DFT results

When bis(tert-butylimido)bis(dimethylamido)molybdenum adsorbed on a full inhibitor layer of acetic acid (bound by AcOH + OH* → C2H3O2* + H2O; 3.4 per nm²) on non-crystalline SiO2 with 4.1 surface OH groups per square nanometer (1.45 nm² periodic slab model) is calculated with transition-state theory on HSE06-D3(BJ)//r2SCAN+rVV10 (remark: not checked against measurements; one patch of a glass that a learned potential made; the slab has a lower form; with estimated vibrations), the Arrhenius activation energy of molecular desorption (250 °C) is 0.81 eV, the log10 of the rate constant of molecular desorption in s⁻¹ (150 °C) is 10.0, the log10 of the rate constant of molecular desorption in s⁻¹ (250 °C) is 11.9 and the log10 of the rate constant of molecular desorption in s⁻¹ (350 °C) is 13.1.